DFT results

Task: estimate the MS1 result for a film, in (11-20) orientation, of VScB4 (~8 Å thick, outermost Sc replaced by Y).
Answer: theoretical band gap 0.00 eV

Q: What does r2SCAN+rVV10 give for orthorhombic Pt3FeV2 [Cmmm] (remark: not the ground state)?
A: The theoretical band gap is 0.00 eV.

Q: What does optB88-vdW give for rhombohedral PdCo4 [R-3m]?
A: The theoretical band gap is 0.00 eV.

Task: estimate the HSE result for orthorhombic TiTa3Si4 [Cmc21].
Answer: theoretical band gap 0.00 eV

Task: estimate the HSE result for a (110) slab of cubic K2GeF6 (film 11.6 angstroms in thickness).
Answer: theoretical band gap 8.52 eV

Task: estimate the HSE result for V3Mo3Al [P-1].
Answer: theoretical band gap 0.00 eV

Q: What does GGA-PBEsol give for a (100) slab of monoclinic AgPd8Fe2 [C2/m] (film 6.6 angstroms in thickness)?
A: The theoretical band gap is 0.00 eV.

Task: estimate the r²SCAN result for Pb3Sn2Se2Te3 [C2/m].
Answer: theoretical band gap 0.32 eV

Q: What does HSEsol give for a (100) slab of tetragonal AuCsH3 [I4/mmm] (film 6.2 angstroms in thickness)?
A: The theoretical band gap is 4.35 eV.

Task: estimate the WC result for monoclinic Sn4In2CuAu [P2/m].
Answer: theoretical band gap 0.00 eV

Q: What does r²SCAN give for cubic VCoSr2O6 [Fm-3m]?
A: The theoretical band gap is 0.84 eV.

Task: estimate the r²SCAN result for a (101) slab of tetragonal Rh3Mn2Mg [P4/mmm] (film 11.4 angstroms in thickness).
Answer: theoretical band gap 0.00 eV

Q: What does HISS give for the (100) surface of LaPtGe3 [I4mm] (6.7 Å film)?
A: The theoretical band gap is 0.00 eV.

Q: What does mBEEF give for the (11-20) surface of KCrS2 [P-3m1] (3.6 Å film)?
A: The theoretical band gap is 0.00 eV.

Task: estimate the HSE result for monoclinic Pb3STeSe [C2/m].
Answer: theoretical band gap 0.77 eV

Task: estimate the r²SCAN result for the (11-20) surface of ZrNi2Sn [P63/mmc] (10.6 Å film).
Answer: theoretical band gap 0.00 eV
Measurements on bulk ZrNi2Sn (Heusler, Fm-3m) find a band gap of 0 eV (a metal, no gap).